[r²SCAN+rVV10//rev-vdW-DF2] reaction H2* + F* → HF* + H* on Ru(0001) precovered with 5.9 I per nm², 1.02 nm² cell (remark: not checked against measurements): ΔrE for separately adsorbed species = 0.26 eV
[RPBE//r²SCAN+rVV10] bare (110) face of molybdenum, reaction RuCp2 → C10H9Ru* + H* (by C-H scission; RuCp2 = bis(cyclopentadienyl)ruthenium), 1.12 nm² cell (remark: not checked against measurements): energy change of reaction from isolated reactants to adsorbed products = -1.44 eV